DFT results

ErRu2Ge2 (space group I4/mmm)
functional: r2SCAN
electrons per atom (filled shells, Ge 4p): 2.8
band centre from the Fermi level (filled shells, Ge 4p): -3.63 eV

Ra3Yb4O9 (space group R32)
functional: r2SCAN
electrons per atom (filled shells, Yb 5d): 1.4
band centre from the valence band top (filled shells, Yb 5d): -3.02 eV
electrons per atom (filled shells, Yb 4f): 13
band centre from the valence band top (filled shells, Yb 4f): -1.60 eV
electrons per atom (filled shells, O 2p): 5.1
band centre from the valence band top (filled shells, O 2p): -2.35 eV